DFT results

At the r²SCAN level, an O atom (bonded to 4 Zn; 2.89 Å from the defect) at interstitial H (charge -1; as a hydroxyl; nearest metals Zn at 2.2 Å, Zn at 2.4 Å, Zn at 2.4 Å, Zn at 2.4 Å and Zn at 2.4 Å) in amorphous oxide of In and Zn in the atomic ratio 1:3 (remark: not checked against measurements; a learned potential made the glass; it may ionize in a larger cell; metals trap two of the electrons, and in HSE06 such forms are almost never as stable as charge +1; without the cell's charged background, about 0.2 eV higher per unit of positive charge; with the core hole its sign may differ) shows an initial-state O 1s binding-energy shift (relative to its element's mean in the defect-free film) of 0.15 eV and an initial-state O 1s binding-energy shift (relative to the same atom without the defect) of -0.04 eV.
According to RPBE, a single Mo vacancy at the bcc-Mo(321) surface (larger periodic cell containing 144 sites, ideal bulk-truncated surface) (remark: the same calculation in r2SCAN missed its lab check on pure metals' adatoms; a lower path may exist) has a migration barrier (across [-111]) of 2.41 eV.
At the PBE0-D3(BJ)//ωB97X-D3(BJ) level, the gas-phase dissociative ionization e⁻ + MeOH → CH3 + OH⁺ + 2 e⁻ (parent molecule: methanol) shows a thermochemical threshold energy at 0 K of 16.76 eV.
According to optB88-vdW//r2SCAN+rVV10, tetrakis(dimethylamido)hafnium adsorbed on a full inhibitor layer of methanesulfonic acid (bound by MeSO3H → CH3SO3* + ½ H2; 5.4 per nm²) on clean copper (111) surface (A = 1.48 nm² per cell) (remark: not checked against measurements; the reference layer relaxed to a lower form) has a molecular adsorption energy (negative if bound) of -0.83 eV.
At the harmonic transition-state theory on rev-vdW-DF2 level, the reaction Mo(NH)Br* → MoNBr* + H* on Mo/N-terminated β-Mo2N(001) (remark: this method missed its lab check on barriers) shows a log10 of the forward rate constant in s⁻¹ (200 °C) of 3.3, a log10 of the forward rate constant in s⁻¹ (300 °C) of 5.0, a log10 of the forward rate constant in s⁻¹ (400 °C) of 6.2 and a log10 of the backward rate constant in s⁻¹ (300 °C, per site at unit coverages) of 3.7.
According to transition-state theory on ωB97M-V//r2SCAN+rVV10, acetic acid adsorbed on OH-terminated a-WO3 (4.1 OH/nm²) as a model for tungsten native oxide (in-plane cell area 1.46 nm², pressure of the gas 10 Pa) (remark: not checked against measurements; one patch of a glass that a learned potential made) has a log10 of the equilibrium fractional coverage by the intact molecule, ignoring reactions (250 °C) of -3.7.
According to LAK + Landauer transport, an interstitial B atom at the (210) boundary of a Σ5 [001] symmetric tilt bicrystal of CsCl-type RuAl (solute coverage 0.84 atoms/nm²) (remark: the same calculation in r2SCAN missed its lab check on pure metals' clean boundaries; may not be converged) has a specific resistance added to the clean boundary's of 0.11 fΩ m², a specific resistance of 2.06 fΩ m², a mean electron reflection probability of 73.3 % and a Landauer conductance per area of 0.3553 ×10¹⁵ S/m².
According to GGA-PBEsol, the Σ55 (756)[11-2] symmetric tilt grain boundary in fcc Ir (remark: the same calculation in r2SCAN missed its lab check) has a grain boundary energy of 1.658 J/m².
According to optB86b-vdW, a bilayer of GaSe-type Ga2SSe (Se-Ga-Ga-S from the bottom) on H-MoTe2 in AbA BaaB stacking (bottom-up stacking notation, uppercase anions, strained into a commensurate 1×1 cell) (remark: not checked against measurements) has an electrostatic potential step (vacuum above minus below) of -217.3 mV, an interlayer shear mode of rigid layers of 15.2 cm-1 and an interlayer breathing mode of rigid layers of 26.8 cm-1.
According to harmonic transition-state theory on optB88-vdW//rev-vdW-DF2, the reaction AlH2(CH2CHCH2)* → AlH2* + CH2CHCH2* on Al/Ni-terminated NiAl(110) (remark: the same calculation in rev-vdW-DF2 missed its lab check on barriers) has a log10 of the forward rate constant in s⁻¹ (200 °C) of 5.3, a log10 of the forward rate constant in s⁻¹ (300 °C) of 6.4, a log10 of the forward rate constant in s⁻¹ (400 °C) of 7.3, a log10 of the backward rate constant in s⁻¹ (300 °C, per site at unit coverages) of 9.5 and a log10 of the reaction probability per collision from the gas (300 °C) of 0.0.
According to r2SCAN with semicore states, a Ga atom (bonded to 4 O at 1.81 to 1.95 Å) in amorphous indium gallium zinc oxide with an atomic ratio of In:Ga:Zn = 2:2:1 (non-defective cell, melt-quench realization 3) (remark: such values missed their lab check; a learned potential made the glass) has a quadrupole coupling C_Q of ⁷¹Ga of 19.8 MHz.
At the PBE0-D3(BJ)//ωB97X-D3(BJ) level, the removal of NH2 from gaseous SnF(NH2)3 to leave SnF(NH2)2 (remark: not checked against measurements) shows a bond dissociation energy at 0 K of 2.95 eV.
According to harmonic transition-state theory on rev-vdW-DF2, the elementary step NH2* → NH* + H* at the Co/Si-terminated (110) surface of CoSi2 (remark: this method missed its lab check on barriers) has a log10 of the forward rate constant in s⁻¹ (200 °C) of 2.5, a log10 of the forward rate constant in s⁻¹ (300 °C) of 4.4, a log10 of the forward rate constant in s⁻¹ (400 °C) of 5.7 and a log10 of the backward rate constant in s⁻¹ (300 °C, per site at unit coverages) of 4.1.
According to ωB97X-D3(BJ), the gas-phase ligand exchange Ni(acac)2 + BH3 → NiH(acac) + BH2OC(CH3)(CHC(CH3)(O)) (acac: acetylacetonate) has a B-H distance (reacting bond in the second reactant) of 1.20 Å, a B-H Mayer bond order (reacting bond in the second reactant) of 0.98 and a Hirshfeld charge on the B in the second reactant of 0.18 e.
At the HSE06 + Boltzmann transport with a constant mean free path level, NiLaPO (space group P4/nmm, no. 129) (r2SCAN-optimized geometry) (remark: not checked against measurements) shows a transverse orbital magnetoresistance Δρ/ρ (averaged over three axes, with field times mean free path at 100 T nm) of 0.35 %, a transverse orbital magnetoresistance Δρ/ρ (averaged over three axes, with field times mean free path at 1000 T nm) of 27 %, a longitudinal orbital magnetoresistance Δρ/ρ (averaged over three axes, with field times mean free path at 100 T nm) of 0.12 % and a longitudinal orbital magnetoresistance Δρ/ρ (averaged over three axes, with field times mean free path at 1000 T nm) of 6.3 %.
According to PBEsol ΔSCF on r2SCAN+rVV10 geometries, an N atom (in C2H6NSn; bonded to 2 C and Sn) of the adsorbed product of the step O-H* + (O)2Sn(NMe2)2* → (O)3Sn(NMe2)* + HNMe2 (earlier: Sn(NMe2)4 binds at O-H and loses NMe2 as HNMe2, then the grafted group loses NMe2 as HNMe2 to another O-H) on amorphous SiO2 with 4.1 OH per nm² (coverage 0.69 per nm²) (remark: its lab check passed, but had no case like this; one small patch, and a learned potential made the glass; the surface is metastable, as it has a lower form; the product may have lower forms) has a core-level N 1s binding energy (from the vacuum level of the adsorbate-free surface, calibrated to one measured line) of 404.51 eV.
According to binary-encounter-Bethe (BEB) theory on Hartree-Fock orbitals with an ωB97M-V threshold, gaseous ZrCp(NH2)3 (name: triamido(cyclopentadienyl)zirconium) (remark: not checked against measurements; Hartree-Fock's electronic state may differ from DFT's) has an electron-impact ionization rate coefficient (Maxwellian electrons, kT = 2 eV) of 8.5e-16 m³/s, an electron-impact ionization rate coefficient (Maxwellian electrons, kT = 3 eV) of 5.8e-15 m³/s, an electron-impact ionization rate coefficient (Maxwellian electrons, kT = 5 eV) of 3.4e-14 m³/s and an electron-impact ionization rate coefficient (Maxwellian electrons, kT = 10 eV) of 1.6e-13 m³/s.
According to B3LYP-D4/C-PCM with no outer waters, aqueous-phase [Au(OH)4]− (square planar, S = 0) has a O-H bond length of the most positive H of 0.970 Å, a zero-point energy of 137.6 kJ/mol, a harmonic wavenumber of the symmetric stretch of the bonds to Au of 555 cm-1 and a coordination number of Au of 4.
At the r2SCAN+rVV10 level, a free-standing (111) film of 2 cation layers cut from polar orthorhombic (Pca21) ZrO2 (polar axis c, with 4 H2O taken up on each face and 1 × (H⁺ taken off on the positive face and H⁺ added on the negative face) per 46 Å² cell) (remark: not checked against measurements) shows a spacing between cation layers 1 and 2 (counted from the polarization's positive face) of 2.964 Å.
At the transition-state theory on r2SCAN+rVV10 (no better than guessing on published processes) level, the initial uptake of ZrCl4 after the inhibitor butanethiol (100 Pa; a full layer wherever it stays) on bare TiN(100) vs. amorphous SiO2 (4.1 OH nm⁻²) (P_prec = 10 Pa) (remark: this method missed its lab check on sticking probabilities; first steps on ideal surfaces, not a film's selectivity; one patch of a glass that a learned potential made; the limits are for a further step that takes 1 s or no time; the slab has a lower form; this approach missed its lab check on selectivity; uptake on TiN(100) is rough) shows a lower limit of log10 of the uptake rate on TiN(100) over that on SiO2 (150 °C) of -36.0, a lower limit of log10 of the uptake rate on TiN(100) over that on SiO2 (250 °C) of -29.9, a lower limit of log10 of the uptake rate on TiN(100) over that on SiO2 (350 °C) of -25.6, a upper limit of log10 of the uptake rate on TiN(100) over that on SiO2 (150 °C) of -33.3, a upper limit of log10 of the uptake rate on TiN(100) over that on SiO2 (250 °C) of -27.8 and a upper limit of log10 of the uptake rate on TiN(100) over that on SiO2 (350 °C) of -23.9.
At the HSE level, a substitutional fluorine impurity (F_O) in an amorphous oxide of In and Ga in the atomic ratio 1:2 (mean for 3 sites with 1 indium and 1 gallium next to the defect anion, Fermi level at the bottom of the conduction band, ½F2 and ½O2 as references) (remark: a learned potential made the glass; not checked against measurements; some sites trap no further electrons; some of its traps are shallow in r2SCAN, and may ionise in a larger cell) shows a formation energy (charge -1) of 0.20 eV.
According to rev-vdW-DF2//r2SCAN+rVV10, InP(110) slab, initially bare, with H surface coverage of 2.7 atoms per square nanometre (surface area of 1.47 nm² per cell) (remark: r2SCAN+rVV10 missed its lab check on level shifts) has a shift of the vacuum level from the unmodified surface (against the potential deep in the slab) of -0.06 eV.
At the ωB97X-D3(BJ) level, gaseous Ge2H6⁻ (doublet, anion of: digermane) (remark: the ion is at best metastable) shows a highest Hirshfeld spin population on one lone H on the central Ge of 0.12 and a Hirshfeld spin population on the germyl ligand of 0.50.
According to PBEsol ΔSCF on r2SCAN+rVV10 geometries, a C atom (bonded to 2 H, C and Zn) of intact adsorbed ZnEt2 on bare amorphous InGaZnO4 (coverage 0.86 per nm²) (remark: its lab check passed, but had no case like this; one small patch, and a learned potential made the glass; at best metastable, as a reacted form is lower) has a core-level C 1s binding energy (from the vacuum level of the adsorbate-free surface, calibrated to one measured line) of 289.38 eV.